Simulation summary

graphite(0001), one impact of a neutral 14 eV Ar atom, incident at 45° from the normal, on a line that passes 2.00 Å from C at the top and 1.01 Å from C at the top, slab at 0 K, at the moment of the greatest force on the projectile / r2SCAN meta-GGA (remark: not checked against measurements; one trajectory, not a mean) / relative potential energy (reference: substrate at rest, projectile far from the surface) 5.36 eV
F/Si(100)-(2×1) (two F per dimer, one on each atom), one impact of a neutral 35 eV Ar atom, incident along the normal, on a line that passes 1.31 Å from Si 2.5 Å below the top and 0.63 Å from Si 3.9 Å below the top, slab at 0 K, at the moment of the greatest force on the projectile / HSE06 on r2SCAN geometries (remark: not checked against measurements; one trajectory, not a mean) / relative potential energy (reference: substrate at rest, projectile far from the surface) 18.54 eV
bare W(100), one impact of a neutral 8 eV He atom, incident along the normal, on a line that passes 0.53 Å from W at the top and 1.73 Å from W 1.5 Å below the top, slab at 0 K, at the moment of the greatest force on the projectile / r2SCAN meta-GGA (remark: not checked against measurements; one trajectory, not a mean) / relative potential energy (reference: substrate at rest, projectile far from the surface) 6.89 eV
clean Pt(111), one impact of a neutral 4 eV Xe atom, incident at 45° from the normal, on a line that passes 1.09 Å from Pt at the top and 1.00 Å from Pt at the top, slab at 0 K, at the moment of the greatest force on the projectile / r2SCAN+rVV10 on r2SCAN geometries (remark: not checked against measurements; one trajectory, not a mean) / relative potential energy (reference: substrate at rest, projectile far from the surface) 1.51 eV
Mo(110), with half a layer of O in threefold hollows (2×1), one impact of a neutral 25 eV Ar atom, incident along the normal, on a line that passes 0.72 Å from O 1.1 Å above the top and 0.97 Å from Mo 0.1 Å below the top, slab at 0 K, at the moment of the greatest force on the projectile / RPBE on r2SCAN geometries (remark: not checked against measurements; one trajectory, not a mean) / relative potential energy (reference: substrate at rest, projectile far from the surface) 14.93 eV
amorphous SiO2 with 4.1 Si-CH3 per nm², one impact of a neutral 25 eV Ar atom, incident along the normal, aimed at a point 0.1 Å from the highest Si atom, on a line that passes 1.28 Å from H 1.7 Å above the top and 1.40 Å from C 0.8 Å above the top, slab at 0 K, at the moment of the greatest force on the projectile / r2SCAN meta-GGA (remark: not checked against measurements; one trajectory, not a mean; a learned potential made the glass) / relative potential energy (reference: substrate at rest, projectile far from the surface) 13.15 eV
HfO2(-111) (monoclinic, fluorinated, 18.3 F/nm²), one impact of a neutral 35 eV Ar atom, incident along the normal, on a line that passes 1.14 Å from F 1.0 Å above the top and 1.30 Å from Hf 0.5 Å below the top, slab at 0 K, at the moment of the greatest force on the projectile / r2SCAN meta-GGA (remark: not checked against measurements; one trajectory, not a mean) / relative potential energy (reference: substrate at rest, projectile far from the surface) 7.29 eV
bare Cu(111), one impact of a neutral 75 eV Ar atom, incident along the normal, aimed at a point 0.1 Å from the highest Cu atom, on a line that passes 0.10 Å from Cu at the top and 1.36 Å from Cu 2.1 Å below the top, slab at 0 K, at the moment of the greatest force on the projectile / r2SCAN+rVV10 on r2SCAN geometries (remark: not checked against measurements; the pseudopotentials make the closest collision's repulsion too high; one trajectory, not a mean) / relative potential energy (reference: substrate at rest, projectile far from the surface) 46.54 eV
monolayer of MoS2, one impact of a neutral 5 eV H atom, incident along the normal, on a line that passes 1.44 Å from S at the top and 1.89 Å from S at the top, slab at 0 K, at the moment of the greatest force on the projectile / r2SCAN meta-GGA (remark: not checked against measurements; one trajectory, not a mean) / relative potential energy (reference: substrate at rest, projectile far from the surface) 0.43 eV